Computed values

Q: What does HSE06+D3 give for HgCdGeS4 [Pc]?
A: The computed band gap is 2.44 eV.